First-principles data

LAK on r2SCAN geometries gives an In atom (neighbours O at 2.05, 2.06, 2.10 and 2.11 Å; H at 2.43 Å; nearest metal Zn at 3.18 Å; 2.43 Å from the defect) at interstitial H (charge 0; as H on metal; nearest metals Zn at 1.7 Å, In at 2.4 Å, Zn at 2.7 Å, Zn at 3.0 Å and Zn at 3.8 Å) in amorphous InGaZnO4 of low density (5.53 g/cm³) (remark: a learned potential made the glass; the structure isn't a minimum in HSE06; the isotropic part lacks core polarization; this form is never the stable one in HSE06) an isotropic ¹¹⁵In hyperfine coupling of -124 MHz, a principal ¹¹⁵In hyperfine value (smallest in size) of -120 MHz, a principal ¹¹⁵In hyperfine value (middle in size) of -125 MHz and a principal ¹¹⁵In hyperfine value (largest in size) of -128 MHz.